First-principles data

[PBE+D3(BJ)] 3R-Nb₂CS₂, two-dimensional crystal, 1 layer: cleavage energy = 0.60 J/m²